Calculated properties

Pb6 S1 Te6 Zn1 (space group R3m, rhombohedral) by PBEsol => cell volume per atom 30.6 Å³/atom